Computed values

An O atom (bonded to 1 Ga and 2 Zn at 1.82 to 1.97 Å) in InGaZnO4 in the amorphous state (quenched structure 2, no defects) was studied in LAK on r2SCAN geometries (remark: such values missed their lab check; a learned potential made the glass), where its ¹⁷O NMR quadrupolar coupling parameter C_Q equals 3.72 MHz.